Crystal; Method; Memory window [V]; log10 of the retention time in seconds; Base-10 logarithm of the erase time t_erase in s
3-fold coordinated vacancy in 5-nm-thick HfO2 on 3.35-nm-thick SiO2; HSE06 defect levels and relaxation energies in a Poisson and trap-rate device model; 4.73; 7.72; 0.0798